SrMgZn (P-6m2) by MACE-MPA-0 (machine-learned potential) => atomic volume 29.3 Å³ per atom
In4GaP2As3 (C2), Hg substituting for In (next to 3 As and 1 P), 1 in 12 by GGA-PBEsol => substitution energy 1.20 eV
rhombohedral MgCdSTe(11-20) slab (R3m, no. 160), 10.8 Å film by optB86b-vdW (remark: doubtful: it includes the strain energy of another functional's geometry) => surface energy γ 0.40 J m-2
tetragonal MgNiP (P4/nmm, no. 129) by MACE-MPA-0 (machine-learned potential) => frequency of the lowest Γ-point optical mode (negative values denote imaginary frequencies) 105.7 cm⁻¹